When SrPb₄SeS₄ [Imm2, no. 44] is calculated with r2SCAN (remark: doubtful), the electron effective mass is 0.40 m_e.
We ran r2SCAN+SOC on Cs₂ZrCl₄Br₂ [C2/m, no. 12] (remark: doubtful) and found that its electron effective mass is 2.57 m_e.
When a sheet of AgC₄N₃ [Ima2, no. 46] (N = 2 layers) is calculated with HSE06+D3(BJ), the electron effective mass is 1.37 m_e.
We ran PBEsol on Rb₄CuAu₃O₈ [Cm, no. 8] (remark: doubtful: it relaxed to a cell whose proportions differ from the given one's by over 8%) and found that its electron effective mass is 2.39 m_e.
We ran r2SCAN on ZrHf₂Se₆ [P3̄1m, no. 162] and found that its electron effective mass is 0.50 m_e.
We ran SOGGA on InGaSe₃ [Cc, no. 9] and found that its electron effective mass is 0.13 m_e.
When Sr₂MgS₂I₂ [I4/mmm, no. 139] is calculated with N12, the electron effective mass is 0.43 m_e.
When RaSrCdSb₂ [Cmc2₁, no. 36] is calculated with r2SCAN, the electron effective mass is 0.28 m_e.
When SrLaCuSe₃ [P2₁/m, no. 11] is calculated with r2SCAN+SOC, the electron effective mass is 0.55 m_e.
We ran PBEsol on Ag₄C₄N₄Te₃S [Pm, no. 6] and found that its electron effective mass is 0.54 m_e.
We ran r2SCAN on YSc₃Al₄O₁₂ [Pm, no. 6] (remark: doubtful) and found that its electron effective mass is 3.59 m_e.
We ran r2SCAN on SrBeAsH [P3m1, no. 156] and found that its electron effective mass is 0.56 m_e.
When MgAl2Se2S2 [C2] is calculated with r2SCAN, the electron effective mass is 0.26 m_e.
When Rb₂TiCl₄Br₂ [I4/mmm, no. 139] is calculated with HISS (remark: doubtful), the electron effective mass is 2.52 m_e.
We ran OFR2 on HgAlSCl [P3m1] (remark: doubtful) and found that its electron effective mass is 0.43 m_e.
When MnZnGa₄O₈ [F4̄3m, no. 216] is calculated with BEEF-vdW, the electron effective mass is 0.21 m_e.
We ran PBEsol on K4Li2AsSb [Amm2] and found that its electron effective mass is 0.15 m_e.
We ran r2SCAN on CsCuCdS2 [Cmme] and found that its electron effective mass is 0.39 m_e.
When Bi₂Se₂ICl [Pmn2₁, no. 31] is calculated with PBEsol, the electron effective mass is 0.29 m_e.
When a sheet of AgCrP₂S₆ [P2/c, no. 13] (N = 2 layers) is calculated with rVV10 (remark: not the ground state), the electron effective mass is 1.36 m_e.
When CsGaCl₃ [P1̄, no. 2] is calculated with PBEsol, the electron effective mass is 0.93 m_e.
We ran PBEsol on RbHg₂InTe₄ [I222, no. 23] and found that its electron effective mass is 0.24 m_e.
We ran PBEsol on Li4Ge2S5O [Cm] and found that its electron effective mass is 0.37 m_e.
When Al5As3Sb2 [R3m] is calculated with r2SCAN-L, the electron effective mass is 0.13 m_e.